Simulation summary

Within GGA-PBEsol, rhombohedral ordered RuGe0.25Si0.75 in No. 146 is found to have a D_calc of 8.797 g/cc, a ⟨d_NN⟩ of 2.402 Å, a cell parameter a of 6.666 Å, a lattice constant c of 8.258 Å and a ⟨d⟩ from the Ru site to its 13 NNs of 2.707 Å.
In experiments on BiNaSe2 (NaCl type, disordered cations, Fm-3m), the density is 6.4 g/cm³ (powder, pycnometer). Within GGA-PBE, tetragonal BiNaSe2 in No. 123 is found to have a D_calc of 6.124 g/cc, a ⟨d_NN⟩ of 2.902 Å, a cell parameter a of 4.268 Å, a lattice constant c of 5.803 Å and a ⟨d⟩ from the Se site to its 6 NNs of 2.979 Å.
Within GGA-PBEsol, orthorhombic iron(III) niobate (FeNbO4) in No. 65 (magnetic moments reversed on every other (010) plane) is found to have a D_calc of 5.365 g/cc and a ⟨d_NN⟩ of 1.979 Å.
InGaSb2 in P3m1 was studied in GGA-PBE, where its D_calc equals 5.343 g/cc, its ⟨d_NN⟩ equals 2.745 Å, its cell parameter a equals 4.531 Å, its lattice constant c equals 7.482 Å and its ⟨d⟩ from the Sb site to its 4 NNs equals 2.786 Å.